DFT results

| Compound | Symmetry | Method | Energy offset between the first and second valence bands [eV] |
|---|---|---|---|
| TlKRb2F4 | P2/m, no. 10 | DFT-r2SCAN | 1.58 |
| BaSeS2 | C2/c, no. 15 | r2SCAN+rVV10 | 0.65 |
| C6H2N3Cl3 | P21 | r2SCAN+rVV10 | 0.00 |
| InAgRb2As2 | Ibam, no. 72 | r2SCAN+rVV10 | 0.00 |
| NaZnB3H12 | P2_1/c, no. 14 | DFT-r2SCAN | 0.00 |
| Ga3Fr | I-4m2, no. 119 | DFT-r2SCAN | 0.42 |
| Pa2BiCs3O9 | P-3m1, no. 164 | DFT-r2SCAN | 0.00 |
| C9H16O5 | P2_1, no. 4 | r2SCAN+rVV10 | 0.00 |